Computed values

With DFT (r2SCAN), we obtain for Ti6CTe [R-3m] a L* value of 80, a redness (a*) of -3, a b* (CIELAB color) of 2 and a C* of 3.

Calculations on MoPd2O6 [P42/mnm] with DFT (r2SCAN) yield a second-order elastic constant C11 of 217 GPa, a second-order elastic constant C12 of 171 GPa, a second-order elastic constant C13 of 176 GPa, a second-order elastic constant C33 of 411 GPa, a second-order elastic constant C44 of 76.6 GPa and a second-order elastic constant C66 of 168 GPa.

Calculations on Ca2IrGe3 [Fmmm] with DFT (r2SCAN) yield a L* value of 70, a redness (a*) of 8, a b* (CIELAB color) of 0.00 and a C* of 8.

Calculations on Ti5ZrC3 [C2/m] with DFT (r2SCAN) yield a density of states at the Fermi level of 0.60 per eV per atom.

Calculations on Zn3PdLa [Cmcm] with DFT (r2SCAN) yield a rigidity modulus of 22.0 GPa, a Young's modulus E of 60.8 GPa, a ν of 0.38, a mass per unit volume of 7.54 g/cm³, a modulus of hydrostatic compression of 82.4 GPa and a universal anisotropic index of 3.0.

With DFT (r2SCAN), we obtain for ScHfZr4Ge4 [P4/m] a magnitude of m_s(Sc) with SOC of 0.18 μ_B and a net spin magnetic moment including spin–orbit interaction of 0.90 μB per formula unit.

With DFT (r2SCAN), we obtain for Li2AgPO4 [I-42m] a ΔE_hull of 22 meV atom⁻¹, a cohesion energy of 4.71 eV atom⁻¹ and a mass per unit volume of 4.17 g/cm³.

With r²SCAN+rVV10, we obtain for Y3Ba2Te6 [C2/m] a N(E_F) including spin-orbit coupling of 0.30 per eV per atom.